Calculated properties

According to LAK ΔSCF on r2SCAN geometries, an O atom (neighbours Ga at 1.82 Å (which has 4 O), Ga at 1.89 Å (5 O), In at 2.09 Å (5 O); 2.66 Å from the defect) at an O vacancy (charge 0; the missing O was bonded to 1 In, 2 Ga and 1 Zn; nearest metals Ga at 1.6 Å, In at 1.7 Å, Ga at 2.5 Å, Zn at 2.6 Å and In at 3.8 Å) in non-crystalline In–Ga–Zn oxide with [In]:[Ga]:[Zn] = 1:2:1 (remark: not checked against measurements; a learned potential made the glass) has an O 1s binding energy relative to the average for oxygen in the defect-free film of 0.23 eV.

At the LAK ΔSCF on r2SCAN geometries level, an O atom (neighbours Zn at 1.95 Å (which has 4 O), In at 2.09 Å (6 O), In at 2.11 Å (6 O)) in a-InZnO (In:Zn = 2:1) (quenched structure 2, no defects) (remark: not checked against measurements; a learned potential made the glass) shows an O 1s binding energy relative to the average for oxygen in the defect-free film of -0.53 eV.

At the PBEsol ΔSCF on r2SCAN+rVV10 geometries level, an O atom (in Cl3H2HfO2Y; bonded to Hf and Y) of the adsorbed product of the step Y-O-H* + HfCl4 → Y-O-HfCl3* + HCl (earlier: YCp3 binds at O-H and loses Cp as CpH, then H2O replaces the grafted group's Cp with OH, releasing CpH (twice)) on α-cristobalite SiO2(101) with 4.9 single silanols per nm² (coverage 0.61 per nm²) (remark: not checked against measurements; one OH had gained or lost an atom beforehand, which the equation doesn't show; the product may have lower forms) shows an O 1s core-level shift with respect to O bound to 2 H atoms in gaseous H2O of -3.63 eV.

According to HSE06 ΔSCF on r2SCAN geometries, an O-site vacancy neighboring F at the O position (V_O–F_O) in baddeleyite-type hafnium(IV) oxide (charge +1, on the O site with 4 Hf at 2.14 to 2.25 Å and the O site with 3 Hf at 2.04 to 2.14 Å, atom: O with 4 Hf at 2.12 to 2.29 Å, 2.5 Å from the defect) (remark: such values missed their lab check) has an O 1s core-level shift relative to the same site in the perfect crystal of 0.39 eV and an O 1s core-level binding energy shift relative to the average over O sites in the perfect crystal of 0.65 eV.